DFT results

Ti2NbSi (Cmcm) | r2SCAN | average interband ε₂ between 800 and 2500 nm: 42
zirconium aluminum silicide Zr2AlSi (P21/m) | r2SCAN | average interband ε₂ between 800 and 2500 nm: 23
TaNbMoRh intermetallic (P4mm) | r2SCAN | average interband ε₂ between 800 and 2500 nm: 43
lanthanum iridium aluminum silicide LaIrAl4Si2 (P4/mmm) | r2SCAN | average interband ε₂ between 800 and 2500 nm: 28
Ta3V3Ir2 (R32) | r2SCAN | average interband ε₂ between 800 and 2500 nm: 56
Ir5Ga intermetallic (Cmmm) | r2SCAN | average interband ε₂ between 800 and 2500 nm: 68
TaPd12Zn3 intermetallic (P4/mmm) | r2SCAN | average interband ε₂ between 800 and 2500 nm: 46
hafnium aluminum germanide Hf2AlGe3 (Amm2) | r2SCAN | average interband ε₂ between 800 and 2500 nm: 29
cobalt tantalum telluride CoTaTe5 (Cmcm) | r2SCAN+rVV10 | average interband ε₂ between 800 and 2500 nm: 20
ScRh6Ir intermetallic (P4/mmm) | r2SCAN | average interband ε₂ between 800 and 2500 nm: 80
Hf6As2S (C2/m) | r2SCAN | average interband ε₂ between 800 and 2500 nm: 34
FeAl3Si2 (I4cm) | r2SCAN | average interband ε₂ between 800 and 2500 nm: 19